DFT-r2SCAN predicts that HfNH [F4̄3m] has a mean atomic volume of 10.0 Å³/atom.
SevenNet-0 (machine-learned potential) gives Mn2FePdNi2 [P4mm] (remark: doubtful: it relaxed to a cell whose proportions differ from the given one's by over 8%) a mean atomic volume of 12.7 Å³/atom.
vdW-DF-cx predicts that Ga₂InN₂As [Imm2] has a mean atomic volume of 16.5 Å³/atom.
DFT-HSE06 predicts that Sn₃AuLi₂Sr₃ [R32] has a mean atomic volume of 27.7 Å³/atom.
SCAN+rVV10 predicts that InBiS₃ [Cm] has a mean atomic volume of 24.0 Å³/atom.
DFT-HSE06 predicts that GaIn₅P₆ [C2] has a mean atomic volume of 24.7 Å³/atom.
DFT-PBEsol predicts that Cs2UI5Br [I4mm] has a mean atomic volume of 43.9 Å³/atom.
SevenNet-0 (machine-learned potential) predicts that Pd₂Co [Immm] has a mean atomic volume of 14.2 Å³/atom.
r²SCAN+D3(BJ) predicts that Mo2SSeTe2 [C2/m] has a mean atomic volume of 22.2 Å³/atom.
DFT-PBEsol predicts that CaSc4Zn5 [P4/mmm] has a mean atomic volume of 18.9 Å³/atom.
DFT-r2SCAN predicts that Pt8PdCu2 [C2/m] has a mean atomic volume of 14.6 Å³/atom.
PET-OMat-S (machine-learned potential) gives BiInSb [P6₃/mmc] a mean atomic volume of 30.6 Å³/atom.